Relaxed structures from a DFT study of N on P's site in InAlP2 (P-4m2)

They can include metastable forms and reference structures, such as a clean host or a free molecule. Learned potentials proposed many of the starting structures, and made any amorphous part.

A periodic cell (Al12In12NP23, charge -2), relaxed in DD-RSH-CAM with forces of up to 0.27 eV/Å left:
48
Lattice="-4.0164 -8.0328 -5.6938 4.0164 -8.0328 5.6938 -8.0328 4.0164 5.6938" pbc="T T T"
N -4.012 -5.988 -3.616
Al -2.084 -10.015 -2.875
Al -5.656 -5.999 -2.814
Al -2.365 -5.998 -2.814
P -1.994 -12.027 -1.61
P -2.012 -8.027 -1.559
P -6.015 -8.007 -1.526
P -6.017 -3.994 -1.519
P -2.01 -3.979 -1.55
In -3.957 -12.068 -0.013
In -3.997 -8.051 0.02
In -0.021 -8.132 0.017
In -8.041 -8.016 0.003
In -8.07 -3.973 -0.01
In -4.004 -3.947 0.022
In -0.018 -3.877 0.016
In -0.04 -15.5 0.08
In -0.03 -12.595 0.096
P 0.009 -10.258 1.452
P -4.024 -5.998 1.546
P -0.023 -6.007 1.48
P -0.035 -1.76 1.463
P -3.984 -10.059 1.566
P -8.063 -5.993 1.553
P -8.22 -1.986 1.595
P -4.063 -1.956 1.598
Al -1.939 -10.06 2.834
Al -2.001 -6.016 2.831
Al 1.966 -6.018 2.828
Al -6.14 -1.982 2.839
Al -1.987 -1.954 2.84
Al -5.994 -10.041 2.872
Al -6.042 -6.032 2.854
P -6.059 -12.056 4.135
P -6.059 -8.025 4.149
P -1.983 -8.031 4.131
P 2.022 -8.046 4.073
P -6.047 -4.004 4.134
P -1.986 -3.995 4.125
P -6.041 0.034 4.131
In -4.03 -8.043 5.669
In 0.061 -8.005 5.676
In -4.007 -4.005 5.679
P -3.964 -6.025 7.233
P 0.206 -6.022 7.28
P -4.011 -2.002 7.251
Al -6.045 -6.029 8.489
Al -1.899 -5.992 8.511

A periodic cell (Al12In12NP23, charge +2), relaxed in DD-RSH-CAM with forces of up to 0.22 eV/Å left:
48
Lattice="-4.0164 -8.0328 -5.6938 4.0164 -8.0328 5.6938 -8.0328 4.0164 5.6938" pbc="T T T"
P -4.073 -8.727 -3.708
N -4.038 -6.962 -3.491
Al -2.329 -6.312 -2.891
Al -2.04 -9.78 -2.775
Al -5.714 -6.276 -2.816
P -2.199 -4.127 -1.767
P -2.157 -11.951 -1.689
P -5.911 -4.134 -1.649
P -6.151 -7.999 -1.285
P -1.931 -7.987 -1.301
In -7.922 -4.045 -0.068
In -4.022 -3.997 0.027
In -4.009 -12.066 0.057
In -4.033 -8.039 0.103
P -8.201 -2.091 1.545
P -3.985 -10.061 1.593
P 0.015 -10.095 1.567
P -4.031 -5.994 1.579
P -8.102 -5.939 1.604
P -0.02 -5.936 1.581
P -4.022 -1.986 1.566
Al -6.02 -10.041 2.79
Al -6.041 -5.987 2.834
Al -6.1 -2.036 2.777
Al -1.999 -10.087 2.884
Al -2.051 -5.992 2.876
Al -2.082 -1.798 2.974
P -5.888 -12.073 4.016
P 1.902 -8.05 4.002
P -5.956 -8.041 4.092
P -2.003 -8.043 4.127
P -6.016 -3.993 4.136
P -1.914 -3.934 4.085
P -5.997 0.01 4.078
In -8.149 -0.49 5.222
In -8.081 -7.605 5.288
In -3.953 -4.001 5.608
In -3.992 -8.099 5.72
In -0.012 -8.038 5.692
In -7.91 -3.995 5.803
In -4.166 0.041 5.847
P -3.922 -6.023 7.167
P -4.018 -2.047 7.232
P 0.235 -6.071 7.251
Al -5.947 -6.079 8.425
Al -1.874 -6.047 8.417
Al -5.999 -1.966 8.483
In -3.999 -4.278 10.941

A periodic cell (Al12In12NP23, charge +1, net moment 1 μB), relaxed in DD-RSH-CAM with forces of up to 0.28 eV/Å left:
48
Lattice="-4.0164 -8.0328 -5.6938 4.0164 -8.0328 5.6938 -8.0328 4.0164 5.6938" pbc="T T T"
P -4.074 -8.642 -3.684
N -4.034 -6.922 -3.397
Al -2.062 -9.778 -2.794
Al -5.72 -6.251 -2.79
Al -2.311 -6.29 -2.845
P -2.155 -11.952 -1.706
P -2.138 -4.133 -1.748
P -5.922 -4.113 -1.633
P -6.157 -7.995 -1.27
P -1.926 -8.009 -1.293
In -7.965 -4.054 -0.086
In -3.999 -12.063 0.048
In -3.987 -3.996 0.001
In -4.032 -8.042 0.112
P -0.007 -10.054 1.526
P -0.002 -5.836 1.54
P -8.204 -2.098 1.536
P -4.011 -10.072 1.609
P -8.112 -5.954 1.594
P -4.019 -5.986 1.58
P -4.019 -1.997 1.563
Al -6.058 -10.092 2.813
Al -6.042 -6.004 2.821
Al -6.115 -2.049 2.776
Al -2 -10.081 2.871
Al -2.01 -5.97 2.856
Al -2.065 -1.778 2.96
P -5.933 -12.144 4.012
P 1.937 -8.1 3.982
P -6.009 -0.021 4.045
P -5.967 -8.063 4.083
P -1.991 -8.031 4.113
P -6.016 -4.011 4.128
P -1.919 -3.918 4.089
In -8.028 3.264 5.22
In -8.091 -7.59 5.278
In -8.124 0.037 5.434
In -3.958 -4.021 5.615
In -3.988 -8.104 5.706
In 0.028 -8.068 5.66
In -7.911 -3.901 5.797
In -4.194 0.027 5.825
P 0.268 -6.086 7.211
P -3.924 -6.045 7.173
P -4.038 -2.055 7.229
Al -5.993 -6.112 8.408
Al -1.826 -6.086 8.395
Al -6.018 -1.992 8.491
